DFT results

| compound | space group | case | method | remark | result |
|---|---|---|---|---|---|
| adsorbate-free Ir(111) surface | - | ordered monolayer of the phosphonic acid C11H25O3P (R-PO(OH)2 → RPO3H* + ½ H2, R = undecyl), areal density 4.49 nm⁻², 2-molecule supercell | r²SCAN+rVV10 on rev-vdW-DF2 geometries | this kind of calculation missed its lab check; such changes were mostly too negative | change in work function on coating -2.10 eV |
| polar orthorhombic Hf₀.₇₅Zr₀.₂₅O₂ (space group 29) with cation-site Sc at 12.5% and compensating O vacancies on 3.12% of the O sublattice | - | σ = 0, Hf₂₁Zr₇Sc₄O₆₂ SQS (one configuration), lowest path found for P reversal of 32 f.u., no constraint on the path | r²SCAN+rVV10 | - | volume per cation site (at the transition state) 33.11 Å³; computed band gap (at the transition state) 4.35 eV |
| (001)-oriented polar orthorhombic Hf₀.₅Zr₀.₅O₂ (space group Pca2_1) between short-circuited (110)-oriented tungsten electrodes | - | 8 cation planes thick, ordered alloy, bcc W strained to fit the film, abrupt single-domain model, polarization counted from cubic fluorite, with Zr in place of all the outermost cations at its top interface | PBEsol on r²SCAN+rVV10 geometries | not checked against measurements; such voltages were far off in lab checks, mostly with the wrong sign | built-in voltage (top electron barrier minus bottom, at zero displacement field) 0.05 V |
| short-circuited TiN(111)/Hf₀.₅Zr₀.₅O₂(001)/TiN(111) capacitor with a polar Pca2_1 film and Ti-terminated electrodes | - | ordered-alloy film 8 cation planes thick, rock-salt TiN strained to match it, abrupt single-domain model, polarization from the cubic fluorite reference, top interface with Pt taking the metal sites of the electrode's first plane, P pointing away from the top interface | LDA on r²SCAN+rVV10 geometries | not checked against measurements; an electrode reconstructed; the film became distorted at an interface | out-of-plane electric field in the film (negative if it opposes the polarization) -10.6 MV/cm |
| Cl on O's site in amorphous Ga2O3 | - | mean over sites | HSE | a learned potential made the glass; not checked against measurements | Fermi level, counted upwards from the conduction band minimum, at which the ion takes two electrons and parts into a neutral O vacancy and a distant ion (charge +1) -0.41 eV |
| SiC | P6₃mc | O interstitial at the Si core of the vacancy-type Frank partial, 4H, 1/4[0001] Burgers vector, ⟨11-20⟩ line, (0001) fault, lowest core configuration found, one defect per 12.3 Å of dislocation line | HSE06 on r²SCAN geometries | not checked against measurements | most stable charge state (at the core, Fermi level at mid-gap) 0.00 e; most stable charge state (in the bulk, Fermi level at mid-gap) 0.00 e; transition level above the bulk valence band (+2/0, at the core) 1.14 eV; transition level above the bulk valence band (0/-2, in the bulk) 2.50 eV |
| polar tetragonal (P4mm) BaTiO₃(001) slab between the (001) faces of two short-circuited platinum electrodes | - | 17 cation planes, BaO-terminated, -3% biaxial strain, fcc Pt electrodes strained to the film, abrupt single-domain model, planes numbered from the interface P points away from | r²SCAN+rVV10 | not checked against measurements | density of states at the Fermi level in cation plane 7 3.4e-07 per eV per cation; density of states at the Fermi level in cation plane 8 2.3e-06 per eV per cation; density of states at the Fermi level in cation plane 9 2.3e-08 per eV per cation; density of states at the Fermi level in cation plane 10 1.1e-06 per eV per cation; density of states at the Fermi level in cation plane 11 3.4e-08 per eV per cation; density of states at the Fermi level in cation plane 12 1.5e-05 per eV per cation |
| Si₃N₄ on polar Al₀.₂₅Ga₀.₇₅N surfaces | - | Ga atom (bonded to 1 H at 1.92 Å and 4 N at 1.96 to 2.02 Å; bonded to the added H; 5.8 Å into the Al0.25Ga0.75N from the interface at the metal face (0001) of Al0.25Ga0.75N) at interstitial H (charge -1; 5.1 Å into the Al0.25Ga0.75N from the interface at the metal face (0001) of Al0.25Ga0.75N) in a stack | PBEsol ΔSCF on HSE06 geometries | atoms' shifts narrowly missed their lab check; one small model of the interface | core-level Ga 2p binding-energy shift (relative to the same atom without the defect) -0.63 eV; initial-state part of the Ga 2p shift (relative to the same atom without the defect) -0.63 eV; final-state (screening) part of the Ga 2p shift (relative to the same atom without the defect) 0.00 eV |
| AlN | - | Ti_{Al}, charge -1, spin 1, about C3v symmetry, nucleus: N with 3 Al at 1.83 to 1.85 Å and 1 Ti at 2.07 Å, 2.07 Å from the atom with the most spin, mean of 3 alike | HSE | - | isotropic ¹⁴N hyperfine coupling a -1.95 MHz; axial ¹⁴N hyperfine coupling b (A∥ = a + 2b) 0.50 MHz; quadrupole coupling eQVzz/h of ¹⁴N -0.70 MHz; field-gradient asymmetry η 0.37; net spin on the atom (in its Voronoi cell) 0.045 electrons; net s spin on the atom (in its PAW sphere) -0.001 electrons |
| amorphous 1:4:1 indium-gallium-zinc oxide | - | O vacancy (charge +1; the missing O was bonded to 3 Ga; nearest metals Ga at 1.8 Å, Ga at 2.1 Å, Ga at 3.0 Å, Zn at 3.1 Å and Ga at 3.5 Å) | HSE06 on r²SCAN geometries | not checked against measurements; a learned potential made the glass; this form is never the stable one in HSE06 | standard deviation of the whole ESR pattern from In, Ga and H hyperfine splittings 107.0 mT; standard deviation of the whole ESR pattern from In, Ga and H hyperfine splittings (without the nucleus that adds most) 33.3 mT; participation ratio of the spin (as a share of a cell of about 170 atoms) 0.028 |
| amorphous 2:3:1 indium-gallium-zinc oxide | - | O atom (bonded to 1 In, 1 Ga and 1 Zn; 3.39 Å from the defect) at an O vacancy (charge 0; the missing O was bonded to 2 Ga and 1 Zn; nearest metals Ga at 1.5 Å, Zn at 1.8 Å, In at 2.5 Å, Ga at 3.0 Å and Zn at 3.2 Å) | r²SCAN | not checked against measurements; a learned potential made the glass; with the core hole its sign may differ | initial-state O 1s binding-energy shift (relative to its element's mean in the defect-free film) -0.22 eV; initial-state O 1s binding-energy shift (relative to the same atom without the defect) -0.11 eV |
| the reaction HCOOH* → HCOO* + H* on Rh(111) precovered with 2.5 Me-amd per nm² | - | 1.57 nm² cell, Me-amd: N,N'-dimethylacetamidinate | RPBE//rev-vdW-DF2 | - | activation barrier from the adsorbed reactant 0.77 eV; reverse activation barrier from the separately adsorbed products 0.82 eV |
| Si vacancy defect near the (001) Si/Al₂O₃ interface | - | 8.6 Å into the Si from interface 2, the lower (001) face of Si against Al2O3, at a site bonded to 4 Si | TASK | one site in one model; shallow levels aren't counted; a nearby site is lower; a lower state of another sort isn't counted; a broken-symmetry spin state | stable charge with the Fermi level at the VBM of Si 0.00 e; stable charge with the Fermi level at the CBM of Si -2 e |
| reaction Al(N(CH3)2)2(CH3O)* → Al(N(CH3)2)2* + CH3O* on Al-terminated D023-ZrAl3(110) | - | - | r²SCAN+rVV10//rev-vdW-DF2 | this method puts whole depositions too far uphill | reaction energy (each species adsorbed separately) 0.16 eV |
| ZnGaInO₄ | - | O primary knock-on atom (PKA), layered, Ga/Zn ordering, b < a < c, PKA with 2 Ga and 2 Zn nearest neighbours, 182 atoms at 0 K, fired in the [1 -0.3 -0.75] direction, 42° from the closest bond, track passing 0.3 Å from the O atom 2.6 Å ahead, one simulation of a 24.8 eV kick | RPBE on r²SCAN geometries | not checked against measurements | energy stored in the relaxed damage 5.44 eV |
| single Rh_Ru defect on a site 2.3 Å under the stepped (101̄5) surface of Ru | - | - | r²SCAN+rVV10 on rescaled rev-vdW-DF2 geometries | the same calculation in rev-vdW-DF2 missed its lab check on pure metals | substitution energy (Rh taken from solid Rh, Ru returned to solid Ru) 0.13 eV; segregation energy (from the like site 3.9 Å deep, negative if this site is favored) 0.15 eV |
| baddeleyite (ZrO₂) | - | N_{O}, O site surrounded by 3 Zr atoms averaging 2.09 Å away, m_tot(q = +1) = 0 μB, m_tot(q = 0) = 1 μB | HSE | one charge is never the lowest (negative U) | mass-weighted displacement ΔQ between the charge states (+1/0) 5.49 amu^½ Å; largest displacement of an atom between the charge states (+1/0) 0.88 Å |
| bare Cu(100) slab | - | surface Cu atom (bonded to 8 Cu, and to S of the adsorbate; 0.1 Å above the adsorbate-free surface's top heavy atom; one of 2 alike) beside intact adsorbed EtSH, at a coverage of 0.99/nm² | r²SCAN ΔSCF on r²SCAN+rVV10 geometries | its lab check passed, but had no case like this | core-level Cu 2p3/2 binding energy (from the Fermi level, calibrated to one measured line) 932.76 eV; core-level Cu 2p3/2 binding-energy shift (relative to the substrate's own line) -0.04 eV; initial-state part of the Cu 2p3/2 shift (relative to the substrate's own line) -0.20 eV; final-state (screening) part of the Cu 2p3/2 shift (relative to the substrate's own line) 0.16 eV |
| clean GaN(101̄0) | - | F atom (bonded to B; one of 2 alike) of intact adsorbed BF3, at a coverage of 1.01/nm² | HSE06 ΔSCF on r²SCAN+rVV10 geometries | not checked against measurements; partly dissociated, with a bond stretched by over 18% | core-level F 1s binding-energy shift (relative to F bonded to B in gaseous BF3) -4.40 eV |
| transition state of the gas-phase abstraction Al(CH3CH(CH3)O)(CH3)2 + O → Al(CH3CH(CH3)O)(CH2)(CH3) + OH | - | on the S = 1 surface | ωB97X-D3(BJ) | - | net spin population on the first reactant's atoms 1.40 |
| bare zinc-blende ZnS(110) | - | surface Zn atom (bonded to 3 S, and to O of the adsorbate; 0.3 Å below the adsorbate-free surface's top heavy atom) beside intact adsorbed acetylacetone (enol), coverage 0.82 per nm² | r²SCAN+rVV10 | - | shortest bond length Zn-S 2.29 Å; longest bond length Zn-S 2.31 Å; bond length Zn-O (to the adsorbate) 2.13 Å |
| a single W adatom on W(110) with Ir in a quarter of its top layer | - | - | GGA-PBEsol | not checked against measurements; the added element's arrangement is assumed | hopping diffusion barrier in the easiest direction 1.576 eV; barrier for exchange with a surface atom 1.862 eV |
| V_O near the SiO₂/Al₀.₂₅Ga₀.₇₅N interface on the polar faces of Al₀.₂₅Ga₀.₇₅N | - | 1.1 Å into the amorphous SiO2 from interface 2, the N face, (000-1), of Al0.25Ga0.75N against SiO2, total charge 0, reaction: Si-Si + a free H atom → Si• + H-Si, or a bridge of H | HSE06 + transition-state theory with a kT/h prefactor | one path at one site in one model; not checked against measurements | log10 of the zero-point-corrected forward rate per second (at 125 °C) 3.8; log10 of the zero-point-corrected forward rate per second (at 400 °C) 7.7; log10 of the zero-point-corrected reverse rate per second (at 125 °C) -7.3; log10 of the zero-point-corrected reverse rate per second (at 400 °C) 1.2 |
| GaAs | - | B_{Ga}–Cu_{Ga} complex, charge -2, Cs symmetry, local vibrational mode: the highest of 3 | r²SCAN | - | isotope shift of the harmonic wavenumber (¹⁰B in place of ¹¹B at the defect's B) 23.4 cm-1 |
| rutile GeO2 (P42/mnm) with H on 1.04% of the O sites (7.5×10²⁰ cm⁻³) | - | periodic array of neutral dopants, at the undoped r2SCAN lattice, no spin-orbit coupling | r²SCAN | not checked against measurements | dopant scattering potential for electrons (rms matrix element times cell volume, between states 0.62 Å⁻¹ apart and 1.07 eV from the band edge) 220 eV Å³ |
| product complex in the TaI₄ + GeH₃I abstraction channel of the gas-phase TaI₅ + GeH₃ reaction | - | spin doublet | ωB97X-D3(BJ) | - | entropy at 298 K and 1 bar relative to the separated reactants -137.3 J/(mol K); total Hirshfeld charge on the first reactant's atoms -0.16 e; net spin population on the first reactant's atoms 0.99 |
| Zn substitution for Ni at the (011) TB in MnP-type NiSi | - | solute concentration at the boundary of 1 atom/0.66 nm² | RPBE | not checked against measurements | Rice-Wang change in the work of separation per solute atom (negative if embrittling) (solute at its most stable site on either fracture surface) -0.69 eV |
| Sb2Te3 | - | recoiling Sb atom, tetradymite structure, bonded to 6 Te, 140-atom cell at 0 K, at r2SCAN+rVV10's lattice, kicked along [-0.38 -0.62 1 0.15], 31° from pointing at a bonded neighbour, on a line that passes 1.5 Å from the Te atom 2.6 Å ahead | r²SCAN molecular dynamics | not checked against measurements; an atom ends near the limit at which its site counts as vacant | threshold displacement energy (for a Frenkel pair, not necessarily of the struck atom) 7.24 eV |
| rhombohedral InGaZnO₄ (R3m) with Sb substituting for 11.1% of the Zn (1.4×10²¹ dopants per cm³) | - | crystalline, separate Ga and Zn layers, periodic dopants (q = 0, site sym. m), undoped r2SCAN cell, w/o SOC | HSE06 on r²SCAN geometries | not checked against measurements; another form is close in energy, and other methods may prefer it | shift of the valence band edge on doping (aligned at the host's cores) -0.150 eV; spectral weight kept by the valence band edge 73 %; share of the valence band edge on Sb 0.2 %; shift of the conduction band edge on doping (aligned at the host's cores) 0.336 eV; spectral weight kept by the conduction band edge 66 %; share of the conduction band edge on Sb 11 % |
| O vacancy with added S near the amorphous SiO₂/amorphous InGaZnO₄ interface (model 2) | - | at a depth of 1.3 Å in amorphous InGaZnO₄ from interface 2 | HSE | one site in one model; shallow levels aren't counted; the passivant doesn't stay bonded at the defect; includes a wider rearrangement of the stack; a more oxidized form may be more stable; its depth differs with its charge | stable charge with the Fermi level at the VBM of amorphous InGaZnO4 6 e |
| SiH₂Cl₂* dissociation into SiHCl₂* and H* on Si-terminated Mo₃Si(110) with 7.4 preadsorbed Br atoms per nm² | - | supercell area of 1.35 nm² | r²SCAN+rVV10//rev-vdW-DF2 | not checked against measurements; an adsorbed state may be short-lived | reaction energy (each species adsorbed separately) 0.95 eV |
| adsorbate-free Pt(111) surface | - | ordered monolayer of the alcohol C8H18O (R-OH → RO* + ½ H2, R = octyl) | optB88-vdW on rev-vdW-DF2 geometries | this kind of calculation missed its lab check | packing density with the lowest energy per molecule (out of 3.75, 4.28 and 5) 3.75 molecules/nm² |